Computed values

When hexagonal Al3NiCa3Si2 in P-62m is calculated with MACE-MPA-0 (machine-learned potential), the lowest ω_opt(Γ) (< 0 if imaginary) is 125.1 cm^-1.
When tetragonal Al2Ga2InAs5 in I-4m2 (+3% [110] uniaxial strain) is calculated with DFT (PBEsol), the lowest ω_opt(Γ) (< 0 if imaginary) is 49.29 cm^-1.